barium dihydride (BaH<sub>2</sub>) (Pnma, #62), spin-unpolarized by r²SCAN+rVV10 → theoretical minimum vertical gap between the valence and conduction bands 3.77 eV